wurtzite AlN in P63mc, Hf on Al's site next to interstitial H, charge -1, spin 1/2, about C1 symmetry, nucleus: N with 4 Al at 1.86 to 1.91 Å, 3.62 Å from the atom with the most spin; DD-PBE0 on HSE06 geometries; isotropic ¹⁴N hyperfine coupling a 26.4 MHz; axial ¹⁴N hyperfine coupling b (A∥ = a + 2b) 1.78 MHz; quadrupole coupling eQVzz/h of ¹⁴N -0.22 MHz; net spin on the atom (in its Voronoi cell) 0.050 electrons